First-principles data

When BaTb2NiO5 (Immm) is calculated with r2SCAN+U, the barium electric field gradient (V<sub>zz</sub>) is -10.8 ×10²¹ V/m², the EFG asymmetry parameter η at the Ba site is 0.80, the magnitude of the Ba quadrupole coupling constant is 61.5 MHz, the highest nuclear quadrupole resonance frequency of barium is 33.9 MHz, the nickel electric field gradient (V<sub>zz</sub>) is -13.1 ×10²¹ V/m² and the EFG asymmetry parameter η at the Ni site is 0.04.
We ran r²SCAN on ScCu<sub>4</sub>Au (F-43m, #216) and found that its scandium electric field gradient (V<sub>zz</sub>) is 0.00 ×10²¹ V/m², its copper electric field gradient (V<sub>zz</sub>) is -3.67 ×10²¹ V/m², its EFG asymmetry parameter η at the Cu site is 0.00, its magnitude of the Cu quadrupole coupling constant is 19.5 MHz, its highest nuclear quadrupole resonance frequency of copper is 9.76 MHz and its gold electric field gradient (V<sub>zz</sub>) is 0.00 ×10²¹ V/m².
When K5PaO5 (C2/m) is calculated with r²SCAN, the protactinium electric field gradient (V<sub>zz</sub>) is 44.0 ×10²¹ V/m² and the EFG asymmetry parameter η at the Pa site is 0.14.
We ran r²SCAN on Pd<sub>5</sub>Pt<sub>4</sub>Ge<sub>4</sub> (I4/m, #87) and found that its germanium electric field gradient (V<sub>zz</sub>) is 7.36 ×10²¹ V/m², its EFG asymmetry parameter η at the Ge site is 0.19, its magnitude of the Ge quadrupole coupling constant is 34.9 MHz and its highest nuclear quadrupole resonance frequency of germanium is 5.79 MHz.
When PbCr3S5 (C2/m) is calculated with r²SCAN, the lead electric field gradient (V<sub>zz</sub>) is -63.2 ×10²¹ V/m² and the EFG asymmetry parameter η at the Pb site is 0.31.
We ran r2SCAN+U on CsLuFeO<sub>3</sub> (Cmcm, #63) and found that its cesium electric field gradient (V<sub>zz</sub>) is 9.89 ×10²¹ V/m², its EFG asymmetry parameter η at the Cs site is 0.14, its magnitude of the Cs quadrupole coupling constant is 0.820 MHz, its highest nuclear quadrupole resonance frequency of cesium is 0.175 MHz, its lutetium electric field gradient (V<sub>zz</sub>) is -19.5 ×10²¹ V/m² and its EFG asymmetry parameter η at the Lu site is 0.56.
When SrLaCuTe<sub>3</sub> (Cmcm, #63) is calculated with r2SCAN+rVV10, the strontium electric field gradient (V<sub>zz</sub>) is -2.95 ×10²¹ V/m², the EFG asymmetry parameter η at the Sr site is 0.34, the magnitude of the Sr quadrupole coupling constant is 21.8 MHz, the highest nuclear quadrupole resonance frequency of strontium is 3.60 MHz, the lanthanum electric field gradient (V<sub>zz</sub>) is 1.00 ×10²¹ V/m² and the EFG asymmetry parameter η at the La site is 0.80.
When Hf<sub>3</sub>Zr<sub>3</sub>CoGa<sub>2</sub> (P-62m, #189) is calculated with r²SCAN, the hafnium electric field gradient (V<sub>zz</sub>) is 2.30 ×10²¹ V/m², the EFG asymmetry parameter η at the Hf site is 0.98, the magnitude of the Hf quadrupole coupling constant is 188 MHz, the highest nuclear quadrupole resonance frequency of hafnium is 36.0 MHz, the zirconium electric field gradient (V<sub>zz</sub>) is -8.10 ×10²¹ V/m² and the EFG asymmetry parameter η at the Zr site is 0.32.
We ran r²SCAN on La2CoRuSi2 (P-4m2) and found that its silicon electric field gradient (V<sub>zz</sub>) is -0.89 ×10²¹ V/m² and its EFG asymmetry parameter η at the Si site is 0.11.
When LiMnPO4 (Cmcm) is calculated with r2SCAN+U, the lithium electric field gradient (V<sub>zz</sub>) is -0.22 ×10²¹ V/m², the EFG asymmetry parameter η at the Li site is 0.03, the magnitude of the Li quadrupole coupling constant is 0.210 MHz, the highest nuclear quadrupole resonance frequency of lithium is 0.105 MHz, the manganese electric field gradient (V<sub>zz</sub>) is -3.01 ×10²¹ V/m² and the EFG asymmetry parameter η at the Mn site is 0.81.
When Zr<sub>2</sub>V<sub>3</sub>Ge<sub>4</sub> (P2<sub>1</sub>/c, #14) is calculated with r²SCAN, the zirconium electric field gradient (V<sub>zz</sub>) is -1.62 ×10²¹ V/m², the EFG asymmetry parameter η at the Zr site is 0.86, the magnitude of the Zr quadrupole coupling constant is 6.90 MHz and the highest nuclear quadrupole resonance frequency of zirconium is 1.87 MHz.
When La<sub>2</sub>MoO<sub>6</sub> (C2/c, #15) is calculated with r²SCAN, the molybdenum electric field gradient (V<sub>zz</sub>) is -8.42 ×10²¹ V/m², the EFG asymmetry parameter η at the Mo site is 0.76, the magnitude of the Mo quadrupole coupling constant is 4.48 MHz and the highest nuclear quadrupole resonance frequency of molybdenum is 1.23 MHz.
We ran r2SCAN+rVV10 on PdC10N2H8I2Cl2 (P-1) and found that its nitrogen electric field gradient (V<sub>zz</sub>) is -4.23 ×10²¹ V/m², its EFG asymmetry parameter η at the N site is 0.06, its magnitude of the N quadrupole coupling constant is 2.09 MHz, its highest nuclear quadrupole resonance frequency of nitrogen is 1.60 MHz, its iodine electric field gradient (V<sub>zz</sub>) is 116 ×10²¹ V/m² and its EFG asymmetry parameter η at the I site is 0.08.
When NbWB (Cmcm, #63) is calculated with r²SCAN, the niobium electric field gradient (V<sub>zz</sub>) is 2.19 ×10²¹ V/m², the EFG asymmetry parameter η at the Nb site is 0.11, the magnitude of the Nb quadrupole coupling constant is 16.9 MHz, the highest nuclear quadrupole resonance frequency of niobium is 2.82 MHz, the tungsten electric field gradient (V<sub>zz</sub>) is 4.24 ×10²¹ V/m² and the EFG asymmetry parameter η at the W site is 0.18.
When Tl<sub>2</sub>HfCl<sub>6</sub> (Fm-3m, #225) is calculated with r2SCAN+rVV10, the thallium electric field gradient (V<sub>zz</sub>) is 0.00 ×10²¹ V/m², the hafnium electric field gradient (V<sub>zz</sub>) is 0.00 ×10²¹ V/m², the chlorine electric field gradient (V<sub>zz</sub>) is 3.47 ×10²¹ V/m², the EFG asymmetry parameter η at the Cl site is 0.00, the magnitude of the Cl quadrupole coupling constant is 6.85 MHz and the highest nuclear quadrupole resonance frequency of chlorine is 3.42 MHz.
We ran r2SCAN+U on farringtonite-type Co<sub>3</sub>(PO<sub>4</sub>)<sub>2</sub> and found that its phosphorus electric field gradient (V<sub>zz</sub>) is -1.00 ×10²¹ V/m² and its EFG asymmetry parameter η at the P site is 0.53.
When Sr<sub>2</sub>Pb<sub>7</sub>O<sub>16</sub> (R-3, #148) is calculated with r²SCAN, the strontium electric field gradient (V<sub>zz</sub>) is -2.42 ×10²¹ V/m², the EFG asymmetry parameter η at the Sr site is 0.00, the magnitude of the Sr quadrupole coupling constant is 17.8 MHz and the highest nuclear quadrupole resonance frequency of strontium is 2.97 MHz.
We ran r²SCAN on HfZr<sub>2</sub>NiCu<sub>2</sub>In<sub>3</sub> (Amm2, #38) and found that its hafnium electric field gradient (V<sub>zz</sub>) is -15.4 ×10²¹ V/m², its EFG asymmetry parameter η at the Hf site is 0.20, its magnitude of the Hf quadrupole coupling constant is 1254 MHz, its highest nuclear quadrupole resonance frequency of hafnium is 268 MHz, its zirconium electric field gradient (V<sub>zz</sub>) is -6.11 ×10²¹ V/m² and its EFG asymmetry parameter η at the Zr site is 0.44.
When Na<sub>2</sub>MnGe<sub>2</sub>S<sub>6</sub> (Cc, #9) is calculated with r²SCAN, the manganese electric field gradient (V<sub>zz</sub>) is -1.20 ×10²¹ V/m², the EFG asymmetry parameter η at the Mn site is 0.64, the magnitude of the Mn quadrupole coupling constant is 9.54 MHz and the highest nuclear quadrupole resonance frequency of manganese is 2.68 MHz.
When Hf<sub>2</sub>Pd<sub>2</sub>GaBi (I-42d, #122) is calculated with r²SCAN, the hafnium electric field gradient (V<sub>zz</sub>) is 8.65 ×10²¹ V/m², the EFG asymmetry parameter η at the Hf site is 0.85, the magnitude of the Hf quadrupole coupling constant is 705 MHz, the highest nuclear quadrupole resonance frequency of hafnium is 139 MHz, the gallium electric field gradient (V<sub>zz</sub>) is -1.45 ×10²¹ V/m² and the EFG asymmetry parameter η at the Ga site is 0.00.
We ran r²SCAN on Mg<sub>8</sub>Ni (I4/mmm, #139) and found that its nickel electric field gradient (V<sub>zz</sub>) is -0.82 ×10²¹ V/m², its EFG asymmetry parameter η at the Ni site is 0.00, its magnitude of the Ni quadrupole coupling constant is 3.22 MHz and its highest nuclear quadrupole resonance frequency of nickel is 1.61 MHz.
When CaBiF<sub>5</sub> (P2<sub>1</sub>/c, #14) is calculated with r²SCAN, the calcium electric field gradient (V<sub>zz</sub>) is 2.08 ×10²¹ V/m², the EFG asymmetry parameter η at the Ca site is 0.02, the magnitude of the Ca quadrupole coupling constant is 2.05 MHz, the highest nuclear quadrupole resonance frequency of calcium is 0.439 MHz, the bismuth electric field gradient (V<sub>zz</sub>) is -25.5 ×10²¹ V/m² and the EFG asymmetry parameter η at the Bi site is 0.57.
We ran r²SCAN on ZrTi<sub>2</sub>Ni<sub>2</sub>Pd<sub>2</sub>As<sub>4</sub> (Pm, #6) and found that its zirconium electric field gradient (V<sub>zz</sub>) is 4.30 ×10²¹ V/m², its EFG asymmetry parameter η at the Zr site is 0.69, its magnitude of the Zr quadrupole coupling constant is 18.3 MHz and its highest nuclear quadrupole resonance frequency of zirconium is 5.09 MHz.
When Aurivillius-phase SrBi2Ta2O9 (Cmc21) is calculated with r²SCAN, the strontium electric field gradient (V<sub>zz</sub>) is -2.86 ×10²¹ V/m², the EFG asymmetry parameter η at the Sr site is 0.42, the magnitude of the Sr quadrupole coupling constant is 21.1 MHz, the highest nuclear quadrupole resonance frequency of strontium is 3.47 MHz, the bismuth electric field gradient (V<sub>zz</sub>) is -47.9 ×10²¹ V/m² and the EFG asymmetry parameter η at the Bi site is 0.44.